Computed values

According to PBE+D3, a neutral Si-site vacancy in orthorhombic GeSiO4 (Cmmm) (simulation box of 48 atoms) (remark: doubtful: the moment doesn't fit the electron count, so bands are partly filled on this k-mesh) has a calculated largest spacing between adjacent energy levels near the Fermi level of 3.035 eV and a calculated energy gap between occupied and unoccupied states of 0.000 eV. According to rVV10, monoclinic Nb2W2MoS10 (Cm) has a formation enthalpy of -1.02 eV atom⁻¹.